DFT results

## ScCuSe2 (space group P3m1), (11-20) surface, 3.9 Å film
r2SCAN+SOC results
ionization potential (IP): 5.39 eV

## Mg2ZnN2 (space group I4/mmm), (110) surface, 11.1 Å film
rev-vdW-DF2 results
ionization potential (IP): 4.56 eV

## RbAgO$_{2}$(100) surface (space group Cmcm, no. 63), slab thickness = 11.6 Å
HISS results
ionization potential (IP): 5.59 eV

## Pb$_{2}$HgS$_{3}$(010) surface (space group C2/m, no. 12), slab thickness = 14.8 Å
mTASK results
ionization potential (IP): 5.01 eV

## W2S3Te (space group C2/m), sheet, 3 layers
LDA results
remark: doubtful
ionization potential (IP): 5.32 eV

## Cd4HgSe5 (space group I-4m2), (100) surface, 8.6 Å film
PBEsol results
ionization potential (IP): 5.59 eV

## MgPb$_{6}$S$_{7}$(100) surface (space group C2/m, no. 12), slab thickness = 12.9 Å
HSE06 results
ionization potential (IP): 4.86 eV

## ordered Cd$_{0.6}$Zn$_{0.4}$Se$_{0.2}$Te$_{0.8}$(010) surface (space group Imm2, no. 44), slab thickness = 4.4 Å
PBEsol results
ionization potential (IP): 5.25 eV

## SrIrCoO$_{6}$(11$\bar{2}$0) surface (space group P312, no. 149), slab thickness = 5.1 Å
r2SCAN results
remark: doubtful
ionization potential (IP): 6.09 eV

## SrHgPb (space group P63mc), (11-20) surface, 10.0 Å film
r2SCAN results
ionization potential (IP): 3.41 eV

## FeSeO(010) surface (space group P2$_{1}$/c, no. 14), slab thickness = 5.2 Å
r2SCAN results
remark: doubtful
ionization potential (IP): 5.38 eV

## LiLa2O3H (space group Immm), (010) surface, 5.6 Å film
PBEsol results
ionization potential (IP): 3.36 eV